r2SCAN on HSE06 geometries gives interstitial Zn in diamond cubic Si (Fd-3m) (charge +1, spin 1/2, about Td symmetry, nucleus: Si with 4 Si at 2.35 to 2.36 Å, 9.73 Å from the atom with the most spin, mean of 12 alike) (remark: probably depends on the cell's size; the isotropic part lacks core polarization) a ²⁹Si isotropic hf coupling (Axx + Ayy + Azz)/3 of -3.00 MHz and a ²⁹Si dipolar hyperfine coupling T (A∥ = a_iso + 2T) of -0.32 MHz. PBEsol on HSE06 geometries predicts that a carbon divacancy (V_C–V_C) in 3C-SiC (F-43m) (3C polytype, charge +1, spin 1/2, about Cs symmetry, nucleus: Si with 4 C at 1.88 to 1.92 Å, 3.1 Å from the atom with the most spin, mean of 2 alike) (remark: the isotropic part lacks core polarization) has a ²⁹Si isotropic hf coupling (Axx + Ayy + Azz)/3 of -6.66 MHz and a ²⁹Si dipolar hyperfine coupling T (A∥ = a_iso + 2T) of -0.57 MHz. HSE06 predicts that antisite N on the Si sublattice in beta-Si3N4 (charge -2, spin 1/2, about C1 symmetry, nucleus: Si with 4 N at 1.71 to 1.74 Å, 2.52 Å from the atom with the most spin) (remark: the isotropic part lacks core polarization) has a ²⁹Si isotropic hf coupling (Axx + Ayy + Azz)/3 of -49.9 MHz and a ²⁹Si dipolar hyperfine coupling T (A∥ = a_iso + 2T) of -3.42 MHz. HSE06 predicts that the As–O complex (As_Si–O_i) in alpha-quartz SiO2 (P3_221) (charge 0, spin 1/2, about C1 symmetry, nucleus: Si with 4 O at 1.61 to 1.62 Å, 3.02 Å from the atom with the most spin) (remark: the isotropic part lacks core polarization) has a ²⁹Si isotropic hf coupling (Axx + Ayy + Azz)/3 of 0.06 MHz and a ²⁹Si dipolar hyperfine coupling T (A∥ = a_iso + 2T) of -0.46 MHz.